First-principles data

Calculations on SiC (space group P6̄m2) (uniaxial strain ∥ [11̄00]: +1%) with rev-vdW-DF2 yield a calculated bandgap energy of 1.54 eV. In the lab, unstrained SiC (4H, P63mc) shows a band gap of 3.2 eV (298 K). Calculations on Sc2Fe4Al3B3 (space group Cmcm) with PBE yield an average volume per atom of 12.4 Å3/atom. With Stillinger-Weber (force field), we obtain for Cd₇S₅Se₂ (space group I4̄m2) a bulk modulus K of 59 GPa. With r2SCAN, we obtain for NbVO₄ (space group Cmmm) (uniaxial strain ∥ [100]: -4.5%) a total magnetic moment per atom of 0.33 μB per atom. With LDA, we obtain for ordered Sc₀.₅Al₀.₅N (space group P4/mmm) (at 6 gigapascals) a calculated smallest valence-to-conduction band gap at the same k-point of 0.457 eV. With PBE, we obtain for ordered Ge₀.₂₅Si₀.₇₅ (space group P4̄m2) (+1.2% biaxial strain parallel to (100)) a calculated smallest valence-to-conduction band gap at the same k-point of 0.600 eV. Calculations on ordered Ta₀.₅Nb₀.₅O₂ (space group P4̄2₁m) with MACE-MPA-0 (machine-learned potential) (remark: without LO-TO splitting) yield an ω_max(Γ) of 665 cm-1. Calculations on Mo₃TaS₆Se₂ (space group Pm) (under biaxial strain of +2% in the (001) plane, other dimensions fixed) with PBE+D3(BJ) yield a mean nearest-neighbour distance of 2.446 Å, a distance from sulfur to the closest atom in its first coordination shell of 2.415 Å and a longest S bond length in the first coordination shell of 2.446 Å. Calculations on Y4Ti3SnO14 (space group R-3m) (+1.5% shear strain between [1-100] and [11-20]) with GLLB-SC yield a calculated bandgap energy of 5.34 eV. With HSE06, we obtain for chalcopyrite MgSiN₂ (space group I4̄2d) (uniaxial strain ∥ [001]: +1.6%) a calculated bandgap energy of 4.69 eV. Experimentally, unstrained MgSiN2 (Pna21) has a band gap of 5.6 eV (X-ray emission and absorption). With PBEsol, we obtain for Ag₂GeS₃ (space group Cc) a density of 4.949 g/cm^3, a mean nearest-neighbour distance of 2.304 Å, a lattice constant a of 6.696 Å, a lattice parameter b of 12.10 Å, a lattice parameter c of 6.653 Å and a conventional unit-cell parameter β of 106.8 deg. Experiment gives Ag2GeS3 (orthorhombic, Cmc21) a density of 4.82 g/cm³ (experimental). With SevenNet-0 (machine-learned potential), we obtain for MoHfN₂ (space group P3̄m1) an average volume per atom of 10.9 Å3/atom.